Computed values

* bare Ir(111), surface Ir atom (bonded to H and 9 Ir; level with the adsorbate-free surface's top heavy atom; one of 3 alike) beside the adsorbed product of the step SiHMe3 → SiMe3* + H*, coverage 0.98 per nm²: PBEsol ΔSCF on r²SCAN+rVV10 geometries (remark: its lab check passed, but had no case like this; the product may have lower forms) Ir 4f7/2 BE (vs. EF, one-point calibration to experiment) 60.34 eV, Ir 4f7/2 core-level shift with respect to the substrate line -0.47 eV